Computed values

- wurtzite GaN(0001) capacitor with short-circuited Pd(111) electrodes, 8 cation planes thick, fcc Pd strained to fit the film, abrupt single-domain model, at the interface that the polarization points toward: r2SCAN+rVV10 (remark: not checked against measurements) surface density of contacts between the film's Ga and the electrode's Pd 26.6 per nm², min. contact length (film Ga to electrode Pd) 2.42 Å, mean interfacial bond length between film Ga and electrode Pd 2.65 Å